DFT results

[r2SCAN meta-GGA] 12R-Ba₄Mn₃NbO₁₂: computed min. direct gap = 0.37 eV
[DFT (PBE)] KCuS (space group Pnma): cell volume per atom = 30.4 A^3/atom
[r2SCAN meta-GGA] CePtIn₄ (space group Cmcm, No. 63): cell volume per atom = 23.8 A^3/atom
[r2SCAN meta-GGA] KNiS2 (space group I-42d): cell volume per atom = 23.2 A^3/atom
[r2SCAN meta-GGA] Ba₂NiIrO₆ (space group P6₃mc, No. 186): cell volume per atom = 13.6 A^3/atom
[DFT (PBE)] FeNbO4 (space group C2/m): heat of formation = -2.08 eV/atom
[DFT (PBE)] InTaO₃ (space group P4mm, No. 99): cell volume per atom = 16.7 A^3/atom
[r2SCAN meta-GGA] Rb₂CuF₄ (space group Cmce, No. 64) (remark: the magnetic order is undecided): net magnetic moment μ = 0.14 μB per atom
[DFT (PBE)] La2Th3O9 (space group P-3m1): density = 8.59 g/cm3, decomposition energy (negative if stable) = 11 meV atom⁻¹, cohesive energy = 7.66 eV/atom
[DFT (PBE)] Ce2ScB5 (space group Pmma): density = 6.16 g/cm3, decomposition energy (negative if stable) = 47 meV atom⁻¹, cohesive energy = 6.08 eV/atom, DOS at the Fermi level = 0.61 per eV per atom
[HSE06 hybrid DFT] CsTiBO₄ (space group F-43m, No. 216): heat of formation = -2.69 eV/atom
[r²SCAN+rVV10] NaFeSe₂ (space group C2/c, No. 15): net magnetic moment μ = 0.00 μB per atom
[r²SCAN+rVV10] BaLa2Te4 (space group I-42d), no spin: cell volume per atom = 34.3 A^3/atom
[r2SCAN meta-GGA] BaPaTaO₆ (space group P-6c2, No. 188): cell volume per atom = 17.2 A^3/atom
[r2SCAN meta-GGA] dilithium iron disulfide (space group P2₁/m, No. 11): cell volume per atom = 16.4 A^3/atom
[DFT (PBE)] caesium platinide (space group Fm-3m, No. 225): net magnetic moment μ = 0.00 μB per atom